{"formula": "Co₃W", "sg": "Pmmm, #47", "case": "spins alternating (110) planes", "xc": "GGA-PBEsol", "net moment [μB per atom]": 0.00}